DFT results

Ag1 Hf1 In1 [Pmmn, no. 59] / r2SCAN / avg. Im ε_inter for λ from 800 to 2500 nm: 26
Ti6Nb2Pd [P-1] / r2SCAN / formation energy per atom: -0.09 eV per atom